Simulation summary

- heavily zinc-doped BAs (F-43m, 1.1×10²¹ dopant atoms/cm³ on 3.12% of the boron sites), periodically repeated neutral dopants, lattice constants fixed at the undoped r2SCAN values, no SOC: LAK on r2SCAN geometries (remark: not checked against measurements) Fermi level depth below the valence band maximum (undoped host, rigid-band approximation, same hole concentration) 0.386 eV, density of states at the Fermi energy for a rigid-band model of the pristine host with equal hole density 4.8e+21 per eV per cm³
- a free-standing (001) film of 6 cation layers cut from polar orthorhombic (Pca21) ZrO2, polar axis c, 1×2 cell, with 2 × (OH⁻ added on the positive face and H⁺ added on the negative face), doped with 1 Ce for Zr per 53 Å² cell, dopants in the outermost cation layer at the polarization's negative face: PBEsol on r2SCAN+rVV10 geometries (remark: not checked against measurements) Ce incorporation energy per Ce (fluorite CeO₂ in, monoclinic ZrO₂ out) -0.280 eV per Ce
- cubic boron arsenide, Si substitutional on B next to a B vacancy defect, ground-state configuration in each charge state: HSE06 (remark: the spin is unsure; not checked against measurements) relaxation volume ΔV_rel of the 0 charge state 11.2 Å^3, lowest (most negative or least positive) strain derivative of the formation energy among defect orientations, (001) biaxial tension, q = 0 -195 meV/%, maximum dE_f/dε over defect orientations for biaxial tensile strain in the (001) plane, charge state 0 -74 meV/%, strain derivative of the defect formation energy for uniaxial stress along [110] (tensile strain positive), charge state 0, minimum over defect orientations -112 meV/%, strain derivative of the defect formation energy for uniaxial stress along [110] (tensile strain positive), charge state 0, maximum over defect orientations -35 meV/%
- O₂* dissociation to 2 O* on Ir(100): rev-vdW-DF2 (remark: not checked against measurements) reaction energy at infinite separation of the adsorbed species -2.23 eV
- polar orthorhombic (Pca21) ZrO2 with Zn on 6.25% of the cation sites and Mo on 6.25% of the cation sites, stress-free, one quasi-random Zr28Zn2Mo2O64 cell: PBEsol (remark: not checked against measurements) isotropic aggregate bulk modulus, (KV + KR)/2 180 GPa, G_VRH 89 GPa
- 4-layer stack of BN in Ab Bc Cb Bc stacking, site letters run upward through the stack, cations lowercase and anions uppercase: rev-vdW-DF2 (remark: not checked against measurements; this method probably binds layers somewhat too strongly) Eb per interface 21.03 meV/Å²
- NiSi2 (space group Fm-3m), Ru migration by the vacancy mechanism, on Ni's site, paired with a vacancy of Ni, rich limits set by the pure elements or spontaneous vacancies, ignoring other compounds: RPBE on r2SCAN geometries (remark: the same calculation in r2SCAN missed its lab check; an upper bound; diffusion in real samples may be far faster) Q with thermal equilibrium vacancies (Ni-rich limit) 5.73 eV, Q with thermal equilibrium vacancies (Si-rich limit) 4.79 eV
- amorphous In-Ga oxide (In:Ga = 1:5), O atom (bonded to 1 In and 2 Ga; 3.92 Å from the defect) at an O vacancy (charge 0; the missing O was bonded to 3 Ga; nearest metals Ga at 1.9 Å, Ga at 2.2 Å, Ga at 2.4 Å, Ga at 2.6 Å and Ga at 3.9 Å): LAK on r2SCAN geometries (remark: such values missed their lab check; a learned potential made the glass) ¹⁷O NMR quadrupolar coupling parameter C_Q 5.88 MHz